Calculations on trigonal Sc₂Cu₆Zn (P-3m1) with r2SCAN yield a mean Bader charge (Sc) of 1.61 e, a mean Bader charge (Cu) of -0.48 e and a mean Bader charge (Zn) of -0.34 e. Calculations on triclinic C₂₈H₁₆Cu₂F₈N₂O₁₀ (P-1) with r2SCAN+rVV10 yield a mean Bader charge (N) of -1.33 e, a mean Bader charge (H) of 0.23 e, a mean Bader charge (Cu) of 1.23 e, a mean Bader charge (C) of 0.51 e, a mean Bader charge (O) of -1.23 e and a mean Bader charge (F) of -0.68 e. Calculations on monoclinic Pd₄Pt₂Sn (C2/m) with r2SCAN yield a mean Bader charge (Pd) of -0.12 e, a mean Bader charge (Pt) of -0.26 e and a mean Bader charge (Sn) of 0.98 e. Calculations on cubic RhSbS (P2₁3) with r2SCAN yield a mean Bader charge (Rh) of -0.09 e, a mean Bader charge (Sb) of 0.77 e and a mean Bader charge (S) of -0.69 e. With r2SCAN+rVV10, we obtain for monoclinic KBeTiTe₃ (P2₁/m) a mean Bader charge (K) of 0.80 e, a mean Bader charge (Be) of 1.55 e, a mean Bader charge (Ti) of 1.44 e and a mean Bader charge (Te) of -1.26 e. Calculations on cubic CsBC₃ClF₉ (P2₁3) with r2SCAN yield a mean Bader charge (Cs) of 0.95 e, a mean Bader charge (B) of 2.02 e, a mean Bader charge (C) of 1.29 e, a mean Bader charge (Cl) of -0.70 e and a mean Bader charge (F) of -0.68 e. With r2SCAN, we obtain for hexagonal CaIn₂P₂ (P6₃/mmc) a mean Bader charge (Ca) of 1.46 e, a mean Bader charge (In) of 0.67 e and a mean Bader charge (P) of -1.39 e. With r2SCAN+U, we obtain for Na2Co(PO4)F (Pbcn) a mean Bader charge (Na) of 0.89 e, a mean Bader charge (Co) of 1.48 e, a mean Bader charge (P) of 3.87 e, a mean Bader charge (O) of -1.58 e and a mean Bader charge (F) of -0.83 e. Calculations on luzonite-type In3GaAs4 (P-43m) with r2SCAN+rVV10 yield a mean Bader charge (In) of 0.83 e, a mean Bader charge (Ga) of 0.78 e and a mean Bader charge (As) of -0.82 e. With r2SCAN, we obtain for orthorhombic Ru₃Ir (Pmmn) a mean Bader charge (Ru) of 0.13 e and a mean Bader charge (Ir) of -0.40 e. With r2SCAN, we obtain for hexagonal LaNbB₄ (P6/mmm) a mean Bader charge (La) of 1.06 e, a mean Bader charge (Nb) of 1.53 e and a mean Bader charge (B) of -0.65 e. Calculations on monoclinic C₈H₁₂O₆P₂ (P2₁/c) with r2SCAN+rVV10 yield a mean Bader charge (C) of -0.20 e, a mean Bader charge (H) of 0.27 e, a mean Bader charge (P) of 3.64 e and a mean Bader charge (O) of -1.49 e.